First-principles data

DFT (r2SCAN) predicts that La6Co3Ag (space group P21/m) has a total magnetic moment per atom of 0.0 Bohr magnetons per atom.

DFT (r2SCAN) predicts that Ti$_{6}$PtZn$_{5}$ (space group Cmmm) has a total magnetic moment per atom of 0.0 Bohr magnetons per atom.

r²SCAN+U predicts that Cu$_{2}$MnCl$_{6}$ (space group P2$_{1}$/c) has a total magnetic moment per atom of 0.0 Bohr magnetons per atom.

DFT (r2SCAN) gives FrRb(O$_{2}$)$_{2}$ (space group C2/m) a total magnetic moment per atom of 0.3 Bohr magnetons per atom.